DFT results

With r2SCAN+D3(BJ), we obtain for magnesium hafnate (Cmcm) an average volume per atom of 10.9 Å3/atom. With PET-OMat-S (machine-learned potential), we obtain for BaSrAu₂P₂ (Imm2) a heat of formation of -0.89 eV per atom.